DFT results

formula  space group  functional  result
Ca4C3  R-3  DFT (r2SCAN)  volume 25.6 Å3/atom
CaAl5P3  Pm  DFT (r2SCAN)  heat of formation -0.62 eV/atom